When a 4-layer WSe$_2$ homostructure with AbA CaC AcA CbC interlayer registry (stacking listed bottom to top, anions in uppercase) is calculated with r2SCAN+rVV10 (remark: not checked against measurements), the contribution of layer 1 from the bottom to the conduction band minimum is 10 %, the contribution of layer 2 from the bottom to the conduction band minimum is 40 %, the contribution of layer 3 from the bottom to the conduction band minimum is 40 % and the contribution of layer 4 from the bottom to the conduction band minimum is 10 %.